First-principles data

Q: What does PBEsol give for α-neodymium metaborate?
A: The Raman scattering efficiency of the strongest peak above 50 cm⁻¹ is 28.4 10⁻⁹ per cm and steradian, the combined scattering efficiency of all Raman peaks above 50 cm⁻¹ (longitudinal optical phonons omitted) is 198.5 10⁻⁹ per cm and steradian, the area of the dominant Raman line normalised to that of the whole spectrum is 14 % and the highest Γ-point phonon frequency without LO–TO splitting is 1418 cm-1.